Computed values

1. Cu self-diffusion in bulk fcc Cu: RPBE (remark: the same calculation in r2SCAN missed its lab check) migration barrier of the Cu vacancy 0.69 eV, migration barrier of the Cu self-interstitial 0.12 eV